First-principles data

| crystal | space group | theory | E_f [eV atom⁻¹] |
|---|---|---|---|
| DyPaNi2B8 | I4/mmm | r2SCAN | -0.64 |
| Be7B | Fm-3m | PBEsol | 0.22 |
| Ta9Ru7 | Pm-3m | r2SCAN | -0.34 |
| Cs8HgTl4In6 | R3c | r2SCAN+rVV10 | -0.25 |